Simulation summary

With harmonic transition-state theory on rev-vdW-DF2, we obtain for the reaction HCOOH* → HCOO* + H* on Ru(0001) precovered with 9.8 O per nm² (1.02 nm² cell) (remark: this method missed its lab check on clean surfaces' barriers; any barrier to entering the layer is left out) a log₁₀ of the reaction probability per gas-surface collision at 300 °C, without blocking by the layer of -1.7.
Calculations on the breakup of surface-bound CH3OH into adsorbed CH3 and OH fragments on the (110) face of molybdenum already carrying 7.1 CO per square nanometer (1.12 nm² cell) with harmonic transition-state theory on optB88-vdW//rev-vdW-DF2 (remark: the same calculation in rev-vdW-DF2 missed its lab check on clean surfaces' barriers; a lower path, on which other bonds change too, may exist; any barrier to entering the layer is left out) yield a log₁₀ of the reaction probability per gas-surface collision at 300 °C, without blocking by the layer of -2.1.